Hf2Zr3O10 [C2/m] by DFT (PBEsol) => E<sub>form</sub> -3.56 eV per atom
Co6 Ge4 Nb1 Si2 [P-6m2] by TPSS (remark: doubtful: it includes the strain energy of another functional's geometry) => E<sub>form</sub> -0.41 eV per atom
Nb1 Ni6 V1 [C2/m] by DFT (PBE) (remark: doubtful: it includes the strain energy of another functional's geometry) => E<sub>form</sub> -0.26 eV per atom
Co1 Ru1 Ti1 W1 [P4mm] by PET-OMat-S (machine-learned potential) => E<sub>form</sub> -0.18 eV per atom
In2 La1 N3 [P-3m1] by PET-OMAD-S (machine-learned potential) => E<sub>form</sub> -0.29 eV per atom
Al2 As2 Ga1 N1 [P3m1] by DFT (PBEsol) => E<sub>form</sub> -0.26 eV per atom
Cd1 O4 Sn3 [Cm] by MACE-MPA-0 (machine-learned potential) (remark: doubtful: it includes the strain energy of another functional's geometry) => E<sub>form</sub> -1.23 eV per atom
C1 Hf2 Mo1 N2 [Imm2] by PET-OMat-S (machine-learned potential) => E<sub>form</sub> -1.14 eV per atom
Ba1 Hf1 O6 Pb1 Zr1 [I-4] by DFT (PBEsol) => E<sub>form</sub> -3.01 eV per atom
La1 Lu1 O3 [R-3c] by MACE-MPA-0 (machine-learned potential) => E<sub>form</sub> -3.69 eV per atom
C4 Ge3 Ti1 [P3m1] by WC (remark: doubtful: it includes the strain energy of another functional's geometry) => E<sub>form</sub> 0.30 eV per atom
Ag2 P1 S4 Sb1 [C2/m] by DFT (PBEsol) => E<sub>form</sub> -0.07 eV per atom
N5 Ti4 V1 [R-3m] by MACE-MPA-0 (machine-learned potential) => E<sub>form</sub> -1.62 eV per atom
stannite-type Cu<sub>2</sub>ZnGeTe<sub>4</sub> by PET-OMat-S (machine-learned potential) => E<sub>form</sub> -0.19 eV per atom
Co1 Cu1 Ni1 [I4mm] by MACE-MPA-0 (machine-learned potential) => E<sub>form</sub> 0.06 eV per atom
Al1 Li2 Tl1 [Fm-3m] by PET-MAD-S 1.6 (machine-learned potential) => E<sub>form</sub> -0.14 eV per atom
Sr3Co2O5Br2 [I4/mmm] by DFT (LDA) (remark: doubtful: it includes the strain energy of another functional's geometry) => E<sub>form</sub> -2.26 eV per atom
Ga1 N2 Sc1 [R-3m] by DFT (r2SCAN) (remark: doubtful: it includes the strain energy of another functional's geometry) => E<sub>form</sub> -1.17 eV per atom
Pt3 Sb2 Se2 [I2<sub>1</sub>3] by DFT (r2SCAN) (remark: doubtful: it includes the strain energy of another functional's geometry) => E<sub>form</sub> -0.34 eV per atom
Sr2Ge [P63/mmc] by SevenNet-0 (machine-learned potential) => E<sub>form</sub> -0.46 eV per atom
Pb1 S1 Se1 Sn1 [R3m] by PET-OMAD-S (machine-learned potential) => E<sub>form</sub> -0.49 eV per atom
Ba2 O6 Sn1 Zr1 [P4/mmm] by LAK => E<sub>form</sub> -3.13 eV per atom
Mg4 N1 [Pm-3m] by DFT (PBE) => E<sub>form</sub> -0.19 eV per atom
Ba2 Fe1 O6 Ta1 [P4/mmm] by MS2 (remark: not the ground state; doubtful: it includes the strain energy of another functional's geometry) => E<sub>form</sub> -2.72 eV per atom